| crystal | system | functional | remark | result |
|---|---|---|---|---|
| *SiF2I2 → *SiFI2 + *F on the Co/Si-terminated CoSi2(110) facet | - | RPBE//rev-vdW-DF2 | the path may rise further; only an estimate, as no saddle converged | transition-state energy relative to the gas-phase reactant 0.24 eV |
| reaction Ir(CH2CHCHCH2)(Cp)* → Ir(cyclo[CCHCHCHCH])(CH2CHCHCH2)* + H* on Ir(111) precovered with 1.9 (Cp) per nm² | 1.61 nm² of surface per periodic cell | RPBE//rev-vdW-DF2 | the layer has a lower arrangement that the search missed; any barrier to entering the layer is left out | transition-state energy relative to the gas-phase reactant 1.24 eV |
| the reaction Ta(CH3)3Cl2* → Ta(CH3)3Cl* + Cl* on Al-terminated Al3Ta(110) precovered with 7.2 Cl per nm² | 1.4 nm² cell | RPBE//rev-vdW-DF2 | the layer has a lower arrangement that the search missed; the barrier may be far too high, as the path may not begin at the reactant's lowest pose; the surface itself rearranges; counts from the reactant's rearranged layer; may include a further rebuilding of the surface; only an estimate, as no saddle converged | transition-state energy relative to the gas-phase reactant 1.66 eV |
| dissociation of adsorbed Nb(CH3)3Cl2 into adsorbed Nb(CH3)2Cl2 and CH3 on Si-terminated NbSi2(10-12) with 9.8 preadsorbed H atoms per nm² | 1.53 nm² of surface per periodic cell | RPBE//rev-vdW-DF2 | the layer rearranges into a higher form than its reference, and a lower one may exist | transition-state energy relative to the gas-phase reactant 1.31 eV; transition-state energy relative to that on the clean surface, both referenced to the gas phase 0.75 eV |
| bond scission RuO4* → RuO3* + O* on Ru/Si-terminated CsCl-structure RuSi(110) bearing 4.1 coadsorbed N(CH3)2 per nm² | 0.97 nm² of surface per periodic cell | RPBE//rev-vdW-DF2 | the surface itself rearranges; the layer rearranges into a higher form than its reference, and a lower one may exist; only an estimate, as no saddle converged | transition-state energy relative to the gas-phase reactant -0.64 eV; transition-state energy relative to that on the clean surface, both referenced to the gas phase 1.68 eV |
| reaction Rh(MeCp)(chd)* → Rh(MeCp)* + chd* on Rh(111) precovered with 10.2 H per nm² | 1.57 nm² cell, chd: 1,3-cyclohexadiene | optB88-vdW//rev-vdW-DF2 | the same calculation in rev-vdW-DF2 missed its lab check on clean surfaces' barriers; any barrier to entering the layer is left out; the saddle is mainly another motion than the bond's breaking | transition-state energy relative to the gas-phase reactant 0.05 eV |
| Si3H8* → SiH3SiH2SiH2* + H* on the Si-terminated tetragonal MoSi2(112) surface with 1.8 C6H6/nm² preadsorbed | 1.65 nm² of surface per periodic cell | rev-vdW-DF2 | this method missed its lab check on clean surfaces' barriers; any barrier to entering the layer is left out | transition-state energy relative to the gas-phase reactant 0.06 eV |
| the reaction (CH3)2NNH2* → CH3N(CH2)NH2* + H* on Ru(0001) precovered with 1.3 dmbd per nm² | 1.59 nm² cell, dmbd: 2,3-dimethylbutadiene | rev-vdW-DF2 | this method missed its lab check on clean surfaces' barriers; any barrier to entering the layer is left out | transition-state energy relative to the gas-phase reactant -0.85 eV |
| reaction AlH3(N(CH3)3)* → AlH2(N(CH3)3)* + H* on Mo(110) precovered with 2.3 (Cp) per nm² | 1.75 nm² of surface per periodic cell | r2SCAN+rVV10//rev-vdW-DF2 | the same calculation in rev-vdW-DF2 missed its lab check on clean surfaces' barriers | transition-state energy relative to the gas-phase reactant -3.54 eV |
| reaction Sc(MeCp)3* → Sc(cyclo[C(CH2)CHCHCHCH])(MeCp)2* + H* on Al/Sc-terminated Al3Sc(111) precovered with 2.5 CH3CH(CH2)CH3 per nm² | 2.03 nm² of surface per periodic cell | rev-vdW-DF2 | this method missed its lab check on clean surfaces' barriers; the surface itself rearranges; the layer rearranges into a higher form than its reference, and a lower one may exist; any barrier to entering the layer is left out | transition-state energy relative to the gas-phase reactant -0.30 eV |
| the reaction SiH3CH3* → SiH2CH3* + H* on Si-terminated NiSi2(111) precovered with 5.2 CH2CHCH2 per nm² | 1.15 nm² cell | RPBE//rev-vdW-DF2 | the layer has a lower arrangement that the search missed; the surface itself rearranges; the search may have missed a lower arrangement of the layer | transition-state energy relative to the gas-phase reactant 2.32 eV; transition-state energy relative to that on the clean surface, both referenced to the gas phase 1.30 eV |
| the reaction SiH2Cl2* → SiH2Cl* + Cl* on Si-terminated TaSi2(10-12) precovered with 9.2 Cl per nm² | 1.53 nm² cell | r2SCAN+rVV10//rev-vdW-DF2 | the same calculation in rev-vdW-DF2 missed its lab check on clean surfaces' barriers; the layer has a lower arrangement that the search missed; the surface itself rearranges; counts from the reactant's rearranged layer; the top may be too high, as its layer is in a higher form than the reactant's; may include a further rebuilding of the surface; the layer is metastable; only an estimate, as no saddle converged | transition-state energy relative to the gas-phase reactant 2.66 eV |
| splitting of surface-bound SiHCl3 into adsorbed SiCl3 and one hydrogen adatom on the silicon-terminated (110) face of Mo3Si precovered with 11.8 nitrogen atoms per square nanometer | 1.35 nm² of surface per periodic cell | rev-vdW-DF2 | this method missed its lab check on clean surfaces' barriers; the layer has a lower arrangement that the search missed; the surface itself rearranges; counts from the reactant's rearranged layer; may include a further rebuilding of the surface | transition-state energy relative to the gas-phase reactant 0.06 eV |
| the reaction Ni(CH2CHCH2)2* → Ni(CH2CHCH2)(CH2CCH2)* + H* on Ni-terminated δ-Ni2Si(100) (axes b < a < c) precovered with 13.4 Si per nm² | 1.05 nm² cell | RPBE//rev-vdW-DF2 | the barrier may be far too high, as the path may not begin at the reactant's lowest pose; the surface itself rearranges; DFT didn't follow the whole path | transition-state energy relative to the gas-phase reactant 0.25 eV |
| splitting of surface-bound SiH3Cl into surface-bound SiH2Cl and one hydrogen adatom on the Si termination of C54-TiSi2(111) precovered with CH3CH(CH3)O at an areal density of 4.4 nm⁻² | 1.36 nm² of surface per periodic cell | r2SCAN+rVV10//rev-vdW-DF2 | the same calculation in rev-vdW-DF2 missed its lab check on clean surfaces' barriers; the layer has a lower arrangement that the search missed; the surface itself rearranges; counts from the reactant's rearranged layer; the top may be too high, as its layer is in a higher form than the reactant's; the search may have missed a lower arrangement of the layer; any barrier to entering the layer is left out | transition-state energy relative to the gas-phase reactant 0.21 eV |
| reaction Cu(P(CH3)3)(acac)* → Cu(acac)* + P(CH3)3* on Al-terminated θ-CuAl2(001) precovered with 5.5 C2H5 per nm² | 1.83 nm² cell, acac: acetylacetonate | optB88-vdW//rev-vdW-DF2 | the same calculation in rev-vdW-DF2 missed its lab check on clean surfaces' barriers; the surface itself rearranges; the layer rearranges into a higher form than its reference, and a lower one may exist; a lower path, on which other bonds change too, may exist; any barrier to entering the layer is left out | transition-state energy relative to the gas-phase reactant -0.43 eV |